Calculated properties

r2SCAN with HSE06 band edges predicts that a vacant O site (Va(O)) in palmierite-type V2Ba3O8 (6c (0, 0, 0.33)) (remark: further charges may be stable) has a unpaired electrons (charge +2) of 0.00, a unpaired electrons (charge +1) of 1 and a unpaired electrons (charge 0) of 0.00. r2SCAN+rVV10 with HSE06 band edges predicts that substitutional Si on the N site (Si(N)) in C11H10Cu2I2N2S in #2 (atomic position 2i: 0.13, 0.42, 0.38) has a unpaired electrons (charge 0) of 1 and a unpaired electrons (charge -1) of 0.00. r2SCAN with HSE06 band edges gives a vacant Ge site (Va(Ge)) in RhNbGe in #216 (remark: further charges may be stable) a unpaired electrons (charge +2) of 0.00 and a unpaired electrons (charge +1) of 1. r2SCAN with HSE06 band edges predicts that substitutional Cr on the Al site (Cr(Al)) in Al2Ba2O5 in #74 (site multiplicity 4, Wyckoff letter e, coordinates 0 0.25 0.07) (remark: The perfect crystal gains by a distortion that a defect or a carrier set off in another calculation, so it is probably unstable at 0 K, and these numbers are for the undistorted form) has a unpaired electrons (charge +3) of 0.00, a unpaired electrons (charge +2) of 1, a unpaired electrons (charge +1) of 2, a unpaired electrons (charge 0) of 3, a unpaired electrons (charge -1) of 4 and a unpaired electrons (charge -2) of 5.